Simulation summary

WC run on hexagonal Ni₃InSn₂ (P6/mmm), -3% isotropic strain within the (0001) plane finished: theoretical E_gap = 0.0 eV
HISS run on tetragonal ZrCrGe (I4/mmm) finished: theoretical E_gap = 0.0 eV